Calculated properties

## Na2LaSbTe3S (Pm, no. 6)
PET-OMAD-S (machine-learned potential) results
remark: doubtful: the cell and its end members may not have kept one structure
mixing enthalpy with respect to P2/m Na2LaSbTe4 and P2/m Na2LaSbS4: -21.37 meV per atom